Computed values

Al3Ga3P2As2Sb2 (Pc) (superlattice with a 2 + 2 repeat) was studied in PET-OMAD-S (machine-learned potential), where its formation enthalpy equals -0.27 eV per atom.
Within revPBE, NiPd (P4/mmm) (superlattice with a 3 + 3 repeat) (remark: doubtful: it includes the strain energy of another functional's geometry) is found to have a formation enthalpy of 0.06 eV per atom.
cesium selenide (Cs2Se) (Fm-3m) was studied in r2SCAN, where its formation enthalpy equals -1.29 eV per atom.
Within PBEsol, LaYBr3Cl3 (P3) (superlattice with a 2 + 2 repeat) is found to have a formation enthalpy of -2.25 eV per atom.
TaVNbCN2 (Amm2) (superlattice with a 2 + 2 repeat) was studied in LDA (remark: doubtful: it includes the strain energy of another functional's geometry), where its formation enthalpy equals -1.19 eV per atom.
Ba2ZrPbO6 (P4/mmm) (superlattice with a 1 + 1 repeat) was studied in MACE-MPA-0 (machine-learned potential), where its formation enthalpy equals -2.60 eV per atom.
Within PET-OMAD-S (machine-learned potential), TiZrN2 (P-6m2) is found to have a formation enthalpy of -1.85 eV per atom.
Within LDA, Ba2TaSnO6 (Fm-3m) (superlattice with a 1 + 1 repeat) (remark: doubtful: it includes the strain energy of another functional's geometry) is found to have a formation enthalpy of -2.93 eV per atom.